## the reaction SiCl3OH* → SiCl3* + OH* on Si-terminated tetragonal MoSi2(112)
optB88-vdW//rev-vdW-DF2 results
remark: not checked against measurements
ΔrE for separately adsorbed species: -1.03 eV

## hexagonal carborundum [P63mc], C primary knock-on atom (PKA), 4H polytype, PKA on one of the inequivalent sites with 4 Si nearest neighbors, 192-atom supercell at 0 K, recoil toward a bonded neighbor about 3° off that bond axis, 3° from the closest bond direction, 68° from the c axis, impact parameter 0.1 Å with the Si atom 1.9 Å ahead, single trajectory at a PKA energy of 42.8 eV
r2SCAN molecular dynamics results
elapsed time t at peak PE: 50.4 fs
distance between the recoiling atom and its original site at the time of maximum PE: 1.64 Å
minimum C–C distance reached in the cell: 1.70 Å
d_min(C–Si) reached in the cell: 1.03 Å
minimum Si–Si distance reached in the cell: 1.86 Å

## the reaction CHOH* → CH* + OH* on N/Ti-terminated TiN(100)
r2SCAN+rVV10//rev-vdW-DF2 results
remark: the same calculation in rev-vdW-DF2 missed its lab check
forward activation barrier from the adsorbed reactant: 0.32 eV

## corundum (aluminum(III) oxide), H–H defect pair (H_i–H_i), charge -1, spin 1/2, about C1 symmetry, nucleus: O with 4 Al at 1.86 to 2.11 Å and 1 H at 2.02 Å, 2.02 Å from the atom with the most spin
HSE06 results
remark: this charge is never the stable one
¹⁷O A_iso: -39.7 MHz
oxygen-17 anisotropic hyperfine constant b, defined by A∥ = a + 2b: -10.8 MHz
electric quadrupole interaction constant eQV_zz/h of O-17: 2.03 MHz
electric field gradient asymmetry parameter: 0.72
spin density integrated over the atom's Voronoi cell: 0.059 electrons
Ns↑ − Ns↓ in the atom's PAW sphere: 0.005 electrons

## OH adsorbed on α-cristobalite SiO2(101) with 2.4 OSiMe3 and 2.4 OH per nm², coverage 0.61 per nm², reacted: OH2 (with H from the surface, unbound)
rev-vdW-DF2//r2SCAN+rVV10 results
remark: not checked against measurements; one of several forms of this termination; other products may be lower
reaction energy for chemisorption from the gas, with reaction at the surface (negative = exothermic): -1.57 eV

## (2×2)-O_fcc/Ir(111) at θ_O = 0.25, Si atom (in C3H9Si; bonded to 3 C, and to O of the surface) of reacted SiHMe3 (split into C3H9Si (on O) and H (on O)), surface coverage 0.98 nm⁻²
r2SCAN ΔSCF on r2SCAN+rVV10 geometries results
remark: not checked against measurements; other products may be lower
core-level Si 2p3/2 binding-energy shift (relative to Si bonded to H and 3 C in gaseous SiHMe3, after adding the adsorbate-free surface's work function): 0.56 eV
initial-state part of the Si 2p3/2 shift (relative to Si bonded to H and 3 C in gaseous SiHMe3, after adding the adsorbate-free surface's work function): 2.13 eV
final-state (screening) part of the Si 2p3/2 shift (relative to Si bonded to H and 3 C in gaseous SiHMe3, after adding the adsorbate-free surface's work function): -1.57 eV

## pristine Ru(0001), reaction Hf(NMe2)4 → Hf(NMe2)3* + NMe2* (Hf(NMe2)4 = tetrakis(dimethylamido)hafnium) at a full inhibitor layer of benzenethiol (bound by PhSH → C6H5* + S* + ½ H2; 1.9 per nm²), supercell area of 1.57 nm²
r2SCAN+rVV10 results
remark: not checked against measurements; the inhibitors move aside, over an unknown barrier
reaction energy with the products still adsorbed, referenced to the separated reactants: 0.09 eV

## diamond cubic Si [Fd-3m], Sc on Si's site, charge +1, Sc relaxed off the site, no free-carrier scattering, 1e20 defects/cm³
HSE06 (partly with r2SCAN force constants) + T-matrix and Boltzmann transport results
remark: the same calculation in r2SCAN missed its lab check on dopants that give free carriers; rough, as its electronic state depends on the k-points; rough, as it relaxed to another structure than r2SCAN's; that move may be an artifact of one k-point; rough, as its distortion may be an artifact of one k-point
mode-averaged phonon-defect scattering rate at 1 THz with only the interatomic force constants (IFCs) perturbed: 0.88 ns⁻¹
mode-averaged phonon-defect scattering rate at 1.5 THz with only the interatomic force constants (IFCs) perturbed: 6.1 ns⁻¹
mode-averaged phonon-defect scattering rate at 2 THz with only the interatomic force constants (IFCs) perturbed: 69 ns⁻¹
mode-averaged phonon-defect scattering rate at 3 THz with only the interatomic force constants (IFCs) perturbed: 210 ns⁻¹
mode-averaged phonon-defect scattering rate at 4 THz with only the interatomic force constants (IFCs) perturbed: 230 ns⁻¹
mode-averaged phonon-defect scattering rate at 6 THz with only the interatomic force constants (IFCs) perturbed: 170 ns⁻¹